Simulation summary

r²SCAN gives ScMgAgIn (F-43m, cubic) an absorption cross section per unit volume of a small sphere in water from 400 to 700 nm of 16 μm²/μm³ and an absorption cross section per unit volume of a small sphere in water from 700 to 1350 nm of 6.2 μm²/μm³. r²SCAN gives AgZrSi2O7 (C2, monoclinic) a paramagnetic Curie temperature θp of -25 K.